Computed values

At the hybrid DFT (HSE06) level, Rb4SSe(101) [P4/mmm, #123] (13.5 Å thick film) shows a surface energy of 0.15 J/m².
According to MS1, substitutional Ta on the Sc site in MgLaSc2Pd4 intermetallic [R-3m, #166] (site fraction 1/8) (remark: doubtful: it includes the strain energy of another functional's geometry) has an energy of substitution of 1.76 eV.